DFT results

Crystal & Space group & System & Functional & Remark & CBM depth below vacuum [eV] & measured \\
\hline
BiSO(100) slab & I4/mmm & film thickness 3.9 Å & r²SCAN & - & 3.3 & - \\
HfTi$_2$Se$_6$ & P$\bar{3}$1m & two-dimensional structure, 2-layer-thick film & HSEsol & doubtful: this k-mesh is coarse for a metal & 5.3 & - \\
CdSnS$_2$(11$\bar{2}$0) slab & P6$_3$mc & film thickness 10.2 Å & r²SCAN & - & 3.7 & - \\
NbTeSeI2 & C2/m & sheet, 1 layer & TASK & - & 3.4 & - \\
CuBSSe(010) slab & Cc & film thickness 3.6 Å & r2SCAN+SOC & - & 3.8 & - \\
CaSb2F12 & C2 & sheet, 1 layer & LDA & - & 6.3 & - \\
TiWO$_5$(010) slab & Cm & film thickness 7.6 Å & GGA-PBEsol & - & 4.9 & - \\
In$_2$TiF$_6$(010) slab & C2/m & film thickness 15.0 Å & r²SCAN & - & 4.7 & - \\
Y2Cu2O5 & C2/m & (010) surface, 7.8 Å film & HSE06 & - & 4.2 & - \\
ScIn3GaN5 & Imm2 & (100) surface, 6.9 Å film & HISS & doubtful: the cells may differ in a second way, such as a distortion that only some of them made, so their differences needn't come from the stated change & 4.0 & - \\
CdHg$_2$STe$_2$(100) slab & Cmc2$_1$ & film thickness 13.3 Å & GGA-PBEsol & - & 4.5 & - \\
InRhO3 & Pnma & (100) surface, 10.8 Å film & GGA-PBEsol & - & 4.9 & - \\
LiVSi2O6 & C2/c & (110) surface, 12.5 Å film & MVS & - & 4.4 & - \\
Li$_2$PdBr$_6$ & P$\bar{3}$1m & two-dimensional structure, 1 monolayer & r²SCAN & - & 5.8 & - \\
cubic elpasolite Cs$_2$KInCl$_6$(110) slab & - & film thickness 15.4 Å & optB86b-vdW & - & 3.3 & - \\
Mg$_2$MnI$_6$ & - & V$_\text{Mn}^{0}$ in a sheet, supercell of 36 atoms & HISS & - & 7.0 & - \\
Mg$_2$CuInS$_4$(100) slab & I$\bar{4}$2m & film thickness 11.2 Å & r²SCAN & - & 3.6 & - \\
In2Ga3As2Sb3 & Imm2 & (100) surface, 8.6 Å film & HSE06 & - & 3.9 & - \\
Ruddlesden-Popper Sr$_2$TiO$_4$(100) slab & I4/mmm & film thickness 9.7 Å & HISS & - & 1.3 & - \\
wurtsalt ZnZrN$_2$(11$\bar{2}$0) slab & P3m1 & film thickness 6.5 Å & HSE06 & - & 1.7 & - \\
BaRhTeO6 & P312 & (11-20) surface, 10.5 Å film & HSE06 & doubtful: this k-mesh is coarse for a metal & 4.5 & - \\
GaAlP2 & P21/m & (001) surface, 6.4 Å film & HSE06 & - & 2.9 & - \\
RbScO$_2$ & - & film with its surfaces parallel to the (110) planes, ~10 Å thick, indexed on the ordered crystal's axes & LDA & - & 1.9 & - \\
Mg$_2$STe(110) slab & I$\bar{4}$2d & film thickness 8.6 Å & r²SCAN & - & 2.9 & - \\
InGa$_3$N$_2$As$_2$(11$\bar{2}$0) slab & R3m & film thickness 7.2 Å & r²SCAN & doubtful: the cell isn't fully relaxed & 4.4 & - \\
LiCaGaN2 & P21/c & (010) surface, 3.4 Å film & r²SCAN & - & 2.5 & - \\
Ga$_3$AlBAs$_5$(010) slab & Cm & film thickness 7.7 Å & sX-LDA & - & 4.3 & - \\
V$_2$O$_5$ & P2$_1$/c & two-dimensional structure, 2-layer-thick film & LDA & - & 6.6 & V2O5 (Pmmn): electron affinity 6.46 eV \\
RbSbF$_3$Br(010) slab & P$\bar{1}$ & film thickness 20.4 Å & r2SCAN+D4 & - & 1.9 & - \\
BaTa$_2$O$_6$(11$\bar{2}$0) slab & P$\bar{3}$1m & film thickness 5.3 Å & GGA-PBEsol & - & 2.1 & - \\
CsNa$_2$F$_3$(010) slab & Immm & film thickness 4.6 Å & GGA-PBEsol & - & 1.0 & - \\
SrTiF$_6$(11$\bar{2}$0) slab & R$\bar{3}$m & film thickness 3.6 Å & HISS & - & 3.6 & - \\